First-principles data

Ga2Ni2Sr (space group Fddd) was studied in HSE06, where its D(E) averaged from about 0.2 eV below to about 0.2 eV above EF equals 0.402 states/eV per atom and its relative energy vs. the I4/mmm polymorph equals -28.99 meV atom⁻¹. Sr2CuO2Cl2 (SCOC) (space group I4/mmm) (uniaxial strain ∥ [110]: +1%) was studied in r²SCAN, where its D(E) averaged from about 0.2 eV below to about 0.2 eV above EF equals 0.123 states/eV per atom, its ΔE vs. the undeformed cell equals 0.777 meV atom⁻¹ and its uniaxial tensile stress (negative in compression) equals 1.504 GPa. Ni5PdPt4 (space group P4/mmm) was studied in HSEsol, where its D(E) averaged from about 0.2 eV below to about 0.2 eV above EF equals 0.363 states/eV per atom, its spin polarization near the Fermi level equals -41.57 % and its maximum spin magnetic moment on a single atom equals 1.229 μB. AuLi2Sb (space group F-43m) (uniaxial strain ∥ [110]: -0.75%) was studied in PBEsol, where its D(E) averaged from about 0.2 eV below to about 0.2 eV above EF equals 0.084 states/eV per atom, its ΔE vs. the undeformed cell equals 0.165 meV atom⁻¹ and its uniaxial tensile stress (negative in compression) equals -0.367 GPa. Within PBEsol, NbV4Pd5 (space group P4/mmm) is found to have a D(E) averaged from about 0.2 eV below to about 0.2 eV above EF of 0.959 states/eV per atom. Al6CuNiPt2 (space group P3m1) was studied in r²SCAN, where its D(E) averaged from about 0.2 eV below to about 0.2 eV above EF equals 0.187 states/eV per atom. ScVO3 (space group P63/mmc) was studied in PBEsol, where its D(E) averaged from about 0.2 eV below to about 0.2 eV above EF equals 0.867 states/eV per atom, its spin polarization near the Fermi level equals 100 % and its maximum spin magnetic moment on a single atom equals 1.929 μB. Nb2PbS6 (space group P-31m) was studied in PBEsol, where its D(E) averaged from about 0.2 eV below to about 0.2 eV above EF equals 0.111 states/eV per atom, its VRH shear modulus G equals 14.17 GPa, its aggregate Young's modulus Y (VRH) equals 38.45 GPa, its C11 equals 84.33 GPa, its C12 equals 60.43 GPa and its C13 equals 30.21 GPa. SiC (carborundum) (space group P21/m) (at 2.5 GPa) was studied in TM, where its D(E) averaged from about 0.2 eV below to about 0.2 eV above EF equals 0.145 states/eV per atom. Within PBEsol+SOC, FeTi2N (space group P63/mmc) (in the unit cell of Hf2FeN) is found to have a D(E) averaged from about 0.2 eV below to about 0.2 eV above EF of 1.013 states/eV per atom, a maximum spin magnetic moment on a single atom of 2.085 μB and a max. abs. orbital moment on a single atom of 0.080 μB. Within PBEsol, Al4As3N (space group Pm-3m) is found to have a D(E) averaged from about 0.2 eV below to about 0.2 eV above EF of 0.413 states/eV per atom. Within HSEsol, Al3Ni2CoRu2 (space group R3m) ([1-100] axis strained by +3%, remaining dimensions unchanged) (remark: doubtful: the cells may be in different spin or electronic states, so their differences needn't come from the stated change) is found to have a D(E) averaged from about 0.2 eV below to about 0.2 eV above EF of 0.254 states/eV per atom, a spin polarization near the Fermi level of -8.68 % and a maximum spin magnetic moment on a single atom of 2.373 μB.